Calculated properties

GFN1-xTB (tight binding) predicts that Si7C (P-43m) has a bulk modulus B0 of 106 GPa.

PBEsol gives wurtzite InN (P63mc) a frequency of the lowest Γ-point optical mode (negative values denote imaginary frequencies) of 83.77 cm⁻¹.

GW (G0W0@PBE) gives cubic CdS (F-43m) (+1% axial strain in the [001] direction) a computed smallest direct gap of 1.909 eV. Experiment gives unstrained CdS (cubic, F-43m) a band gap of 2.5 eV (direct).

PBEsol predicts that YAlN2 (P4/mmm) has a single-crystal elastic constant C13 of 101.2 GPa, a single-crystal elastic constant C33 of 365.2 GPa and a single-crystal elastic constant C44 of 147.7 GPa.